Simulation summary

Crystal & System & Theory & Remark & Result \\
\hline
clean TiN(100) surface & reaction CCTBA → Co2(CO)6* + C6H10* (CCTBA = dicobalt hexacarbonyl tert-butylacetylene) at a full inhibitor layer of butanethiol (bound by BuSH → C4H9S* + ½ H2; 5.6 per nm²), less one molecule per cell,, in-plane cell area 1.78 nm², pressure of the gas 10 Pa & transition-state theory on optB88-vdW//r2SCAN+rVV10 & not checked against measurements; a surface atom is drawn up, over an unknown barrier; from a constrained structure, not a true saddle; its electronic state is in doubt; the inhibitors move aside, over an unknown barrier; the reference layer relaxed to a lower form; with estimated vibrations & decadic logarithm of the rate coefficient in s⁻¹ for reaction out of the adsorbed state at 250 °C -51.5 \\
amorphous HfO2 surface bearing 6.7 OH groups per nm² & reaction Hf(NMe2)4 → HfC8H24N4(H)* (in which the surface's O-H bond parts, with what it took from the surface in brackets; Hf(NMe2)4 = tetrakis(dimethylamido)hafnium) at a full inhibitor layer of octylphosphonic acid (bound by OctPO3H2 + OH* → PC8H17O3* + H* + H2O; 5.0 per nm²), less one molecule per cell,, simulation cell cross-section 1.19 nm² & optB88-vdW//r2SCAN+rVV10 & not checked against measurements; from a constrained structure, not a true saddle; one patch of a glass that a learned potential made; the reference layer relaxed to a lower form & ΔE‡ relative to the separated reactants 2.68 eV; reaction barrier from the adsorbed state 3.74 eV \\
bare W(110) & tetrakis(dimethylamido)hafnium adsorbed on a full inhibitor layer of butyltrihydroxysilane (bound by Si(nBu)(OH)3 → SiC4H11O3* + ½ H2; 5.4 per nm²), less one molecule per cell,, 1.48 nm² cell & transition-state theory on optB88-vdW//r2SCAN+rVV10 & not checked against measurements; the reference layer relaxed to a lower form; with estimated vibrations & log10 of the rate coefficient for molecular desorption in s⁻¹ at 150 °C 10.6; log10 of the rate coefficient for molecular desorption in s⁻¹ at 250 °C 12.2 \\
amorphous SiO2 surface bearing 4.1 OH groups per nm² & MoCl5 adsorbed on a full inhibitor layer of (dimethylamino)dimethyl(octyl)silane (bound by SiMe2(nOct)(NMe2) + H* → SiC10H23* + C2H7N; 2.8 per nm²), simulation cell cross-section 1.45 nm² & HSE06-D3(BJ)//r2SCAN+rVV10 & not checked against measurements; one patch of a glass that a learned potential made; the slab has a lower form & ΔE_ads for the molecularly adsorbed state (negative = stable) -0.98 eV \\